First-principles data

Task: estimate the r²SCAN result for As_Nb at the unstable stacking fault along the 1/2[1-11] slip path on (110) in cubic Nb (columbium) (Im-3m).
Answer: Q_Bader(As), site nearest the fault plane -1.30 e, shortest interatomic distance from As at the site adjacent to the fault plane (closest site) 2.749 Å, arsenic Bader net charge away from the fault (bulk-like site) -1.26 e, nearest-neighbor distance of As far from the fault 2.851 Å and relaxation volume far from the fault -3.8 Å³

Task: estimate the GGA-PBEsol result for the band of the Si-H stretch of SiH2 bonded to two Si (2 modes per cell) at the reacting site before the step Si2H5* → SiH* + SiH4(g) (at two bonded surface atoms (Si-Si2H5 and Si-H)) on Si(110) surface with all other sites capped by H (1.3 nm² cell) (remark: not checked against measurements).
Answer: IR intensity per cell from the dynamic dipole normal to the surface 5.5 km/mol